Relaxed structures from a DFT study of interstitial Na at the 90° Shockley partial in C (Fd-3m)

They can include metastable forms and reference structures, such as a clean host or a free molecule. Learned potentials proposed many of the starting structures, and made any amorphous part.

The defect in the dipole's cell (C576Na, charge +1), relaxed in r2SCAN:
577
Lattice="12.3639 -12.4029 0.0097 13.8274 12.4029 -0.0127 0 0 10.0687" pbc="T T T"
C 12.929 -10.569 0.015
C 14.339 -10.037 0.016
C 9.92 -8.518 0.012
C 14.279 -8.493 0.012
C 11.368 -7.991 0.012
C 15.702 -7.961 0.009
C 6.929 -6.448 0.012
C 11.341 -6.439 0.009
C 15.687 -6.436 0.007
C 8.401 -5.917 0.004
C 12.797 -5.927 0.009
C 12.813 -4.384 0.009
C 17.143 -4.412 0.007
C 14.274 -3.881 0.008
C 18.595 -3.925 0.017
C 5.402 -3.846 0.004
C 9.896 -3.84 0.006
C 18.63 -2.393 0.027
C 9.955 -2.287 0.009
C 14.334 -2.343 0.008
C 15.792 -1.856 0.003
C 2.363 -1.814 0.015
C 11.469 -1.791 0.008
C 2.199 -0.246 0.032
C 11.617 -0.245 0.019
C 0.713 0.264 0.014
C 4.98 0.318 0.046
C 13.096 0.258 0.007
C 13.238 1.805 0.008
C 17.548 1.78 0.007
C 22.394 1.766 0.002
C 4.833 1.893 0.006
C 8.994 1.93 0.018
C 14.723 2.314 0.006
C 23.824 2.333 0.004
C 10.426 2.377 0.007
C 10.483 3.901 0.005
C 14.808 3.861 0.005
C 19.282 3.871 0.024
C 11.93 4.394 0.004
C 16.295 4.372 0.007
C 20.778 4.381 0.006
C 7.639 5.947 -0.003
C 11.956 5.925 0.003
C 16.316 5.926 0.004
C 9.081 6.435 0.01
C 13.401 6.44 0.001
C 17.788 6.448 0.005
C 9.08 7.943 0.022
C 13.386 7.981 -0.002
C 17.768 8.012 -0.001
C 10.509 8.456 -0.004
C 14.824 8.506 -0.002
C 14.761 10.052 -0.003
C 20.094 -1.939 0.113
C 19.323 2.369 0.061
C 8.771 0.447 0.174
C 20.511 -0.486 0.459
C 7.271 0.459 0.843
C 21.935 -0.463 1.092
C 6.944 1.945 1.139
C 7.662 -3.811 1.235
C 7.673 -2.231 1.204
C 24.754 0.244 1.248
C 8.324 2.475 1.249
C 5.482 4.459 1.231
C 10.76 -10.587 1.269
C 12.182 -10.051 1.272
C 12.111 -8.504 1.27
C 16.425 -8.47 1.261
C 9.157 -8.02 1.271
C 13.546 -7.982 1.27
C 9.133 -6.445 1.266
C 13.524 -6.441 1.268
C 17.842 -6.44 1.255
C 19.285 -5.957 1.265
C 6.182 -5.931 1.272
C 10.604 -5.924 1.269
C 14.969 -5.928 1.266
C 19.292 -4.457 1.276
C 10.616 -4.365 1.268
C 14.986 -4.396 1.266
C 6.17 -4.343 1.261
C 20.725 -3.975 1.313
C 12.098 -3.862 1.269
C 16.437 -3.9 1.265
C 16.487 -2.368 1.264
C 3.132 -2.32 1.275
C 12.161 -2.316 1.271
C 22.137 -1.962 1.263
C 17.939 -1.894 1.274
C 4.59 -1.76 1.283
C 13.645 -1.814 1.268
C 9.259 -1.74 1.25
C 13.767 -0.267 1.269
C 18.036 -0.349 1.259
C 4.437 -0.198 1.343
C 9.51 -0.19 1.313
C 15.241 0.235 1.263
C 2.895 0.293 1.303
C 10.964 0.282 1.286
C 11.094 1.831 1.271
C 15.41 1.786 1.27
C 2.715 1.855 1.268
C 21.557 2.232 1.271
C 12.556 2.329 1.269
C 16.932 2.296 1.278
C 4.101 2.404 1.259
C 21.506 3.832 1.263
C 12.632 3.871 1.265
C 17.019 3.851 1.269
C 8.345 3.96 1.258
C 9.784 4.425 1.263
C 14.098 4.381 1.264
C 18.526 4.36 1.285
C 9.801 5.935 1.267
C 14.124 5.926 1.261
C 18.531 5.935 1.27
C 11.238 6.438 1.262
C 15.585 6.444 1.262
C 11.229 7.962 1.261
C 15.567 7.996 1.259
C 12.653 8.49 1.257
C 17.021 8.529 1.259
C 12.599 10.03 1.251
C 14.009 10.566 1.254
C 13.863 12.137 1.254
C 20.729 -2.482 1.353
C 19.937 1.74 1.352
C 19.582 0.15 1.512
C 7.367 -0.158 2.317
C 22.508 0.195 2.441
C 6.205 2.471 2.435
C 12.931 -10.568 2.53
C 14.34 -10.035 2.533
C 9.912 -8.526 2.527
C 14.279 -8.494 2.528
C 11.364 -7.995 2.527
C 15.702 -7.969 2.524
C 6.921 -6.459 2.529
C 11.34 -6.442 2.526
C 15.686 -6.443 2.524
C 8.394 -5.921 2.522
C 12.798 -5.927 2.526
C 17.123 -5.94 2.518
C 12.815 -4.383 2.526
C 17.135 -4.431 2.524
C 8.395 -4.338 2.512
C 18.575 -3.966 2.527
C 14.28 -3.877 2.525
C 5.433 -3.816 2.525
C 9.889 -3.836 2.527
C 18.591 -2.482 2.539
C 22.836 -2.414 2.528
C 9.938 -2.278 2.532
C 14.342 -2.336 2.524
C 5.391 -2.218 2.515
C 2.355 -1.816 2.528
C 11.462 -1.788 2.534
C 15.806 -1.84 2.522
C 7.018 -1.697 2.451
C 15.922 -0.29 2.513
C 24.048 -0.296 2.481
C 2.193 -0.246 2.538
C 17.385 0.184 2.493
C 0.718 0.264 2.521
C 13.098 0.259 2.539
C 17.646 1.739 2.539
C 13.241 1.806 2.53
C 22.35 1.762 2.501
C 4.809 1.942 2.525
C 8.962 1.879 2.518
C 14.728 2.314 2.528
C 23.807 2.322 2.509
C 10.411 2.354 2.526
C 10.475 3.891 2.522
C 14.811 3.861 2.523
C 6.202 3.966 2.472
C 11.927 4.388 2.522
C 16.299 4.373 2.526
C 20.761 4.354 2.527
C 7.631 4.454 2.509
C 11.953 5.922 2.521
C 16.319 5.93 2.522
C 7.639 5.953 2.52
C 9.083 6.434 2.531
C 13.399 6.438 2.519
C 17.795 6.456 2.524
C 9.082 7.938 2.545
C 13.385 7.979 2.516
C 17.779 8.03 2.517
C 10.506 8.462 2.525
C 14.821 8.504 2.516
C 14.757 10.05 2.513
C 11.859 10.543 2.507
C 19.976 -1.951 2.647
C 11.609 -0.244 2.551
C 8.817 0.318 2.554
C 19.254 2.245 2.59
C 19.263 3.825 2.558
C 5.03 0.446 2.697
C 19.646 -0.46 2.954
C 6.519 0.454 3.376
C 18.133 -0.45 3.623
C 21.954 -0.322 3.733
C 6.848 1.933 3.671
C 10.748 -10.59 3.78
C 12.177 -10.054 3.786
C 12.109 -8.506 3.786
C 16.424 -8.464 3.788
C 9.162 -8.008 3.786
C 13.545 -7.984 3.786
C 9.138 -6.442 3.782
C 13.524 -6.443 3.785
C 17.844 -6.44 3.774
C 19.285 -5.951 3.787
C 6.179 -5.937 3.787
C 10.606 -5.922 3.784
C 14.968 -5.93 3.783
C 10.619 -4.365 3.783
C 14.986 -4.399 3.783
C 19.292 -4.449 3.795
C 6.17 -4.349 3.78
C 20.728 -3.961 3.817
C 12.101 -3.862 3.784
C 16.433 -3.907 3.781
C 7.657 -3.814 3.77
C 16.484 -2.383 3.781
C 3.122 -2.329 3.781
C 12.168 -2.317 3.786
C 7.664 -2.229 3.752
C 17.919 -1.935 3.77
C 22.096 -1.898 3.775
C 4.559 -1.761 3.779
C 13.656 -1.811 3.783
C 9.219 -1.741 3.81
C 13.788 -0.265 3.787
C 4.289 -0.191 3.84
C 15.274 0.24 3.776
C 24.742 0.245 3.75
C 2.845 0.287 3.805
C 10.913 0.288 3.821
C 11.085 1.831 3.791
C 15.432 1.786 3.784
C 2.711 1.859 3.785
C 12.555 2.327 3.785
C 16.956 2.288 3.783
C 21.591 2.293 3.789
C 4.102 2.419 3.786
C 8.288 2.395 3.759
C 17.024 3.844 3.784
C 8.328 3.923 3.767
C 12.632 3.871 3.782
C 21.529 3.85 3.781
C 9.774 4.407 3.779
C 14.099 4.379 3.781
C 18.523 4.354 3.797
C 5.484 4.455 3.752
C 9.795 5.925 3.784
C 14.125 5.924 3.778
C 18.531 5.931 3.784
C 11.237 6.431 3.778
C 15.585 6.441 3.779
C 11.228 7.955 3.776
C 15.566 7.993 3.775
C 12.652 8.489 3.773
C 17.017 8.525 3.774
C 12.598 10.033 3.767
C 14.01 10.567 3.769
C 13.865 12.137 3.758
C 20.72 -2.456 3.85
C 9.363 -0.194 3.859
C 20.132 1.727 3.86
C 20.502 0.177 3.988
C 6.427 -0.177 4.83
C 12.93 -10.568 5.047
C 14.34 -10.036 5.049
C 9.916 -8.522 5.044
C 14.279 -8.493 5.045
C 11.366 -7.992 5.045
C 15.702 -7.961 5.043
C 6.921 -6.461 5.046
C 11.34 -6.44 5.043
C 15.688 -6.436 5.041
C 8.395 -5.925 5.038
C 12.799 -5.926 5.043
C 17.129 -5.93 5.035
C 12.816 -4.381 5.043
C 17.145 -4.412 5.041
C 8.4 -4.348 5.028
C 14.282 -3.875 5.041
C 5.402 -3.846 5.038
C 9.895 -3.843 5.04
C 22.831 -2.424 5.03
C 5.343 -2.291 5.028
C 9.955 -2.288 5.043
C 14.347 -2.333 5.04
C 2.363 -1.814 5.049
C 11.47 -1.791 5.042
C 15.819 -1.837 5.033
C 6.796 -1.723 4.963
C 15.981 -0.294 5.006
C 24.096 -0.289 5.008
C 17.542 0.191 4.965
C 22.649 0.189 4.973
C 0.715 0.264 5.046
C 13.102 0.258 5.039
C 17.694 1.738 5.016
C 13.245 1.804 5.042
C 22.378 1.762 5.035
C 4.834 1.893 5.041
C 14.738 2.313 5.04
C 23.817 2.33 5.034
C 10.425 2.377 5.042
C 6.206 2.451 4.967
C 10.483 3.901 5.04
C 14.814 3.858 5.04
C 6.197 3.956 5.001
C 7.63 4.444 5.023
C 11.93 4.395 5.039
C 16.301 4.364 5.041
C 20.76 4.353 5.04
C 7.639 5.945 5.031
C 11.955 5.925 5.037
C 16.319 5.922 5.039
C 9.081 6.434 5.044
C 13.401 6.44 5.036
C 17.789 6.446 5.04
C 13.386 7.981 5.032
C 17.769 8.011 5.034
C 10.505 8.459 5.029
C 14.824 8.506 5.033
C 14.761 10.052 5.031
C 11.861 10.541 5.021
C 18.593 -3.929 5.051
C 18.631 -2.401 5.059
C 20.077 -1.938 5.145
C 2.2 -0.246 5.065
C 11.619 -0.245 5.052
C 4.981 0.318 5.08
C 8.993 1.93 5.053
C 19.26 2.231 5.068
C 19.269 3.817 5.052
C 9.079 7.942 5.055
C 8.77 0.448 5.209
C 20.407 -0.456 5.429
C 7.27 0.459 5.877
C 21.912 -0.449 6.116
C 7.672 -2.232 6.238
C 6.944 1.945 6.174
C 10.764 -10.586 6.297
C 12.184 -10.05 6.302
C 12.113 -8.504 6.302
C 16.425 -8.47 6.295
C 9.155 -8.023 6.302
C 13.547 -7.981 6.303
C 9.132 -6.447 6.299
C 13.525 -6.44 6.301
C 17.842 -6.44 6.288
C 19.285 -5.959 6.298
C 6.181 -5.935 6.304
C 10.604 -5.925 6.301
C 14.97 -5.926 6.3
C 19.292 -4.461 6.308
C 10.616 -4.365 6.301
C 14.989 -4.394 6.299
C 6.17 -4.345 6.294
C 20.725 -3.974 6.343
C 12.099 -3.862 6.301
C 16.441 -3.897 6.298
C 7.662 -3.812 6.268
C 16.497 -2.361 6.294
C 3.132 -2.32 6.309
C 12.163 -2.316 6.302
C 17.952 -1.887 6.298
C 22.124 -1.948 6.29
C 4.591 -1.76 6.317
C 13.651 -1.811 6.297
C 9.258 -1.74 6.284
C 13.781 -0.266 6.289
C 18.09 -0.327 6.261
C 9.509 -0.19 6.346
C 15.274 0.238 6.272
C 24.757 0.244 6.273
C 2.895 0.293 6.337
C 10.964 0.282 6.318
C 11.094 1.831 6.303
C 15.438 1.781 6.292
C 2.715 1.855 6.302
C 21.554 2.222 6.297
C 12.557 2.329 6.3
C 16.976 2.275 6.297
C 4.102 2.404 6.293
C 8.324 2.475 6.283
C 17.032 3.835 6.299
C 21.502 3.822 6.293
C 12.633 3.871 6.298
C 8.345 3.96 6.292
C 18.53 4.344 6.309
C 9.783 4.425 6.297
C 14.1 4.38 6.296
C 5.481 4.458 6.265
C 9.8 5.935 6.301
C 14.125 5.925 6.295
C 18.534 5.928 6.299
C 11.238 6.438 6.295
C 15.586 6.442 6.294
C 11.228 7.963 6.292
C 15.567 7.995 6.292
C 12.653 8.49 6.289
C 17.022 8.529 6.293
C 12.598 10.031 6.282
C 14.008 10.566 6.285
C 13.864 12.137 6.283
C 20.725 -2.482 6.376
C 4.438 -0.198 6.377
C 19.912 1.699 6.361
C 19.557 0.155 6.487
C 7.367 -0.158 7.351
C 8.396 -4.337 7.545
C 5.391 -2.218 7.549
C 15.8 -1.844 7.548
C 7.018 -1.697 7.485
C 15.909 -0.293 7.53
C 24.064 -0.295 7.503
C 17.37 0.173 7.49
C 22.544 0.197 7.458
C 22.377 1.768 7.521
C 23.821 2.325 7.535
C 6.205 2.471 7.47
C 6.202 3.966 7.506
C 7.631 4.454 7.543
C 13.385 7.979 7.549
C 17.779 8.029 7.549
C 14.822 8.504 7.549
C 14.758 10.05 7.545
C 11.863 10.543 7.535
C 12.932 -10.568 7.563
C 14.341 -10.034 7.567
C 9.918 -8.522 7.557
C 14.279 -8.494 7.562
C 11.367 -7.992 7.559
C 15.702 -7.969 7.558
C 6.923 -6.457 7.56
C 11.341 -6.44 7.559
C 15.686 -6.444 7.557
C 8.396 -5.919 7.554
C 12.798 -5.927 7.559
C 17.123 -5.941 7.551
C 12.815 -4.383 7.559
C 17.134 -4.432 7.556
C 18.577 -3.969 7.558
C 14.278 -3.878 7.557
C 5.433 -3.816 7.558
C 9.89 -3.835 7.56
C 18.594 -2.487 7.562
C 22.839 -2.414 7.553
C 9.939 -2.277 7.565
C 14.34 -2.338 7.553
C 2.355 -1.816 7.562
C 11.463 -1.787 7.566
C 2.194 -0.246 7.57
C 11.61 -0.244 7.58
C 0.719 0.264 7.552
C 8.818 0.318 7.588
C 13.1 0.259 7.563
C 17.647 1.731 7.586
C 13.243 1.805 7.556
C 4.808 1.943 7.56
C 8.962 1.879 7.551
C 14.731 2.312 7.551
C 19.28 2.253 7.608
C 10.411 2.354 7.559
C 19.27 3.827 7.584
C 10.475 3.891 7.556
C 14.813 3.86 7.554
C 11.927 4.388 7.555
C 16.301 4.369 7.554
C 20.768 4.359 7.557
C 11.953 5.921 7.553
C 16.321 5.928 7.552
C 7.639 5.953 7.554
C 9.083 6.435 7.564
C 13.4 6.438 7.552
C 17.796 6.454 7.554
C 9.083 7.939 7.576
C 10.507 8.462 7.554
C 19.99 -1.958 7.667
C 5.03 0.446 7.732
C 19.73 -0.484 7.903
C 6.519 0.454 8.41
C 17.984 -0.529 8.611
C 6.848 1.933 8.705
C 10.754 -10.589 8.813
C 12.18 -10.053 8.82
C 12.11 -8.506 8.82
C 16.424 -8.464 8.822
C 9.175 -7.994 8.819
C 13.545 -7.984 8.82
C 9.145 -6.434 8.815
C 13.522 -6.444 8.819
C 17.844 -6.439 8.808
C 6.182 -5.933 8.82
C 10.609 -5.918 8.817
C 14.965 -5.933 8.817
C 19.286 -5.949 8.822
C 10.62 -4.363 8.817
C 14.979 -4.406 8.817
C 19.294 -4.446 8.829
C 6.17 -4.347 8.813
C 12.101 -3.861 8.817
C 16.423 -3.917 8.815
C 7.658 -3.812 8.804
C 16.462 -2.403 8.813
C 3.122 -2.329 8.815
C 12.166 -2.317 8.819
C 7.665 -2.228 8.786
C 17.897 -1.968 8.79
C 22.118 -1.91 8.805
C 4.559 -1.761 8.813
C 13.65 -1.813 8.814
C 9.22 -1.74 8.844
C 13.775 -0.266 8.814
C 22.027 -0.339 8.75
C 15.245 0.236 8.8
C 24.752 0.245 8.782
C 2.844 0.287 8.84
C 11.085 1.831 8.823
C 15.408 1.787 8.811
C 20.24 1.815 8.83
C 2.71 1.859 8.82
C 12.555 2.327 8.816
C 16.92 2.298 8.814
C 21.646 2.326 8.805
C 4.101 2.419 8.82
C 8.289 2.394 8.793
C 8.328 3.923 8.802
C 12.631 3.87 8.814
C 17.017 3.851 8.816
C 21.553 3.876 8.811
C 9.774 4.407 8.813
C 14.098 4.379 8.813
C 18.525 4.362 8.825
C 5.484 4.455 8.786
C 9.795 5.926 8.818
C 14.124 5.924 8.811
C 18.531 5.935 8.815
C 11.237 6.43 8.812
C 15.584 6.441 8.811
C 11.229 7.955 8.809
C 15.565 7.993 8.808
C 12.654 8.489 8.806
C 17.017 8.524 8.807
C 12.601 10.033 8.8
C 14.012 10.566 8.802
C 13.869 12.137 8.792
C 20.731 -3.96 8.851
C 20.732 -2.454 8.88
C 4.288 -0.191 8.874
C 9.364 -0.194 8.892
C 20.659 0.147 8.923
C 10.914 0.288 8.853
Na 19.062 0.548 9.704
C 6.427 -0.177 9.864
C 6.796 -1.723 9.997
C 24.112 -0.289 10.047
C 22.68 0.186 10.011
C 6.206 2.451 10.002
C 6.197 3.956 10.035
C 17.129 -5.93 10.07
C 8.402 -4.344 10.063
C 22.842 -2.431 10.066
C 5.343 -2.29 10.062
C 15.894 -0.315 10.059
C 17.318 0.142 10.05
C 7.631 4.444 10.058
C 11.869 10.538 10.057
